| Formula | Symmetry | System | Method | Density of states within about 0.4 eV of the Fermi energy [states/eV per atom] |
|---|---|---|---|---|
| Y2TaNbSi2 | P-4m2 | neutral native tantalum interstitial, 24-atom cell | LDA | 0.668 |